compound & system & method & remark & result \\
\hline
aqueous conversion of [MoOCl(OH)3(H2O)]⁻ (distorted octahedral, doublet) to [MoOCl(OH)3]⁻ (trigonal bipyramidal, doublet) & balanced by liquid water & LC-ωPBE-D3(BJ)/SMD//B3LYP-D4 with no outer waters & not checked against measurements & change in standard Gibbs free energy at 25 °C -14.5 kJ mol⁻¹ \\
HfF4(100) & reaction Hf(acac)* + F* + Sn(acac)2(g) → Hf(acac)2* + SnF(acac)(g) at a top Hf atom (originally bonded to 6 F), 1.52 nm² cell & r2SCAN+rVV10 & not checked against measurements; a state may be metastable & ligand uptake energy (negative = exothermic) -0.39 eV \\